DFT results

Ga1 Ni2 Zn1 (#123) by r2SCAN => electrons per atom (filled shells, Ga 4p) 2.8, band centre from the Fermi level (filled shells, Ga 4p) -4.53 eV
Ce1 F8 K2 Sr1 (#119) by r2SCAN => electrons per atom (filled shells, K 3p) 6.0, band centre from the valence band top (filled shells, K 3p) -8.80 eV, electrons per atom (filled shells, Ce 5d) 1.1, band centre from the valence band top (filled shells, Ce 5d) -2.10 eV, electrons per atom (filled shells, Ce 4f) 0.8, band centre from the valence band top (filled shells, Ce 4f) -1.04 eV
F6 In2 Mg1 V1 (#225) by r2SCAN+U => electrons per atom (filled shells, F 2p) 5.7, band centre from the valence band top (filled shells, F 2p) -5.85 eV
Pd2PtAgB (P4/mmm) by r2SCAN => electrons per atom (filled shells, B 2p) 2.4, band centre from the Fermi level (filled shells, B 2p) -5.07 eV
I8 K1 Te2 (#12) by r2SCAN+rVV10 => electrons per atom (filled shells, K 3p) 6.0, band centre from the Fermi level (filled shells, K 3p) -14.12 eV, electrons per atom (filled shells, Te 5s) 2.0, band centre from the Fermi level (filled shells, Te 5s) -12.00 eV, electrons per atom (filled shells, Te 5p) 3.4, electrons per atom (filled shells, I 5p) 5.2
K2CeAs2O6 (P-3m1) by r2SCAN => electrons per atom (filled shells, As 4s) 1.2, band centre from the valence band top (filled shells, As 4s) -6.79 eV, electrons per atom (filled shells, As 4p) 1.8, band centre from the valence band top (filled shells, As 4p) -3.31 eV, electrons per atom (filled shells, O 2p) 4.9, band centre from the valence band top (filled shells, O 2p) -2.31 eV
La8 S3 Se1 Te4 (#166) by r2SCAN+rVV10 => electrons per atom (filled shells, La 5d) 2.1, electrons per atom (filled shells, La 4f) 0.2, band centre from the Fermi level (filled shells, La 4f) -2.31 eV, electrons per atom (filled shells, Te 5s) 1.6, band centre from the Fermi level (filled shells, Te 5s) -12.05 eV, electrons per atom (filled shells, Te 5p) 4.4
C15H14BrNO4 (#1) by r2SCAN+rVV10 => electrons per atom (filled shells, C 2p) 2.7, band centre from the valence band top (filled shells, C 2p) -4.82 eV, electrons per atom (filled shells, H 1s) 0.7, band centre from the valence band top (filled shells, H 1s) -5.25 eV, electrons per atom (filled shells, O 2p) 4.5, band centre from the valence band top (filled shells, O 2p) -3.83 eV
ScNbCoRu (P4mm) by r2SCAN => electrons per atom (filled shells, Sc 3d) 1.9, band centre from the Fermi level (filled shells, Sc 3d) -2.05 eV, electrons per atom (filled shells, Nb 4d) 4.2, band centre from the Fermi level (filled shells, Nb 4d) -2.90 eV, electrons per atom (filled shells, Co 3d) 7.7, band centre from the Fermi level (filled shells, Co 3d) -2.35 eV
Eu1 Na1 O7 P2 (#14) by r2SCAN => electrons per atom (filled shells, Eu 5d) 1.1, band centre from the valence band top (filled shells, Eu 5d) -3.51 eV, electrons per atom (filled shells, Eu 4f) 6.2, band centre from the valence band top (filled shells, Eu 4f) -0.96 eV, electrons per atom (filled shells, P 3p) 1.1, band centre from the valence band top (filled shells, P 3p) -5.14 eV
Hf2 K3 Na1 O6 (#12) by r2SCAN => electrons per atom (filled shells, K 3p) 6.0, band centre from the valence band top (filled shells, K 3p) -12.14 eV, electrons per atom (filled shells, Hf 5d) 1.7, band centre from the valence band top (filled shells, Hf 5d) -2.35 eV, electrons per atom (filled shells, O 2p) 5.1, band centre from the valence band top (filled shells, O 2p) -1.36 eV
Au1 Bi1 Pt1 (#216) by r2SCAN => electrons per atom (filled shells, Bi 6p) 3.1, band centre from the Fermi level (filled shells, Bi 6p) -3.86 eV
C7H12AgBrN2O7S (#2) by r2SCAN+rVV10 => electrons per atom (filled shells, Br 4p) 5.0, band centre from the valence band top (filled shells, Br 4p) -2.87 eV
Au1 Nb6 Pt1 (#200) by r2SCAN => electrons per atom (filled shells, Nb 4d) 4.3, band centre from the Fermi level (filled shells, Nb 4d) -2.22 eV, electrons per atom (filled shells, Pt 5d) 8.7, band centre from the Fermi level (filled shells, Pt 5d) -4.40 eV, electrons per atom (filled shells, Au 5d) 9.4, band centre from the Fermi level (filled shells, Au 5d) -5.76 eV
Ba1 Mo2 O8 Zn1 (#164) by r2SCAN => electrons per atom (filled shells, Ba 5p) 5.9, band centre from the valence band top (filled shells, Ba 5p) -10.25 eV, electrons per atom (filled shells, Zn 3d) 9.9, band centre from the valence band top (filled shells, Zn 3d) -3.43 eV, electrons per atom (filled shells, Mo 4d) 3.4, band centre from the valence band top (filled shells, Mo 4d) -3.50 eV
arsenopyrite (FeAsS) by r2SCAN => electrons per atom (filled shells, S 3p) 4.3, band centre from the valence band top (filled shells, S 3p) -4.71 eV
Ca2 P1 Pd6 (#166) by r2SCAN => electrons per atom (filled shells, Pd 4d) 9.4, band centre from the Fermi level (filled shells, Pd 4d) -3.11 eV, electrons per atom (filled shells, P 3p) 3.6, band centre from the Fermi level (filled shells, P 3p) -5.16 eV
Ni1 Te3 Y4 (#65) by r2SCAN+rVV10 => electrons per atom (filled shells, Te 5p) 4.6, band centre from the Fermi level (filled shells, Te 5p) -4.01 eV
Cr1 Fe1 P2 (#31) by r2SCAN => electrons per atom (filled shells, Cr 3d) 5.3, band centre from the Fermi level (filled shells, Cr 3d) -2.71 eV, electrons per atom (filled shells, Fe 3d) 6.9, band centre from the Fermi level (filled shells, Fe 3d) -2.56 eV, electrons per atom (filled shells, P 3p) 3.6, band centre from the Fermi level (filled shells, P 3p) -4.83 eV
Nb2 Sb1 Ta1 (#131) by r2SCAN => electrons per atom (filled shells, Sb 5p) 3.4, band centre from the Fermi level (filled shells, Sb 5p) -4.36 eV
Ba2 Cu2 F12 Rh1 (#2) by r2SCAN+U => electrons per atom (filled shells, F 2p) 5.7, band centre from the valence band top (filled shells, F 2p) -3.13 eV
La2 Mo1 N5 Ta1 (#4) by r2SCAN => electrons per atom (filled shells, Mo 4d) 4.1, band centre from the Fermi level (filled shells, Mo 4d) -4.27 eV, electrons per atom (filled shells, N 2p) 4.0, band centre from the Fermi level (filled shells, N 2p) -4.11 eV
hydrohalite (NaCl·2H2O) by r2SCAN+rVV10 => electrons per atom (filled shells, O 2p) 5.0, band centre from the valence band top (filled shells, O 2p) -3.14 eV, electrons per atom (filled shells, H 1s) 0.4, band centre from the valence band top (filled shells, H 1s) -6.03 eV, electrons per atom (filled shells, Cl 3p) 5.7, band centre from the valence band top (filled shells, Cl 3p) -0.37 eV
La5 Si1 Zn2 (#140) by r2SCAN => electrons per atom (filled shells, Si 3p) 3.0, band centre from the Fermi level (filled shells, Si 3p) -1.74 eV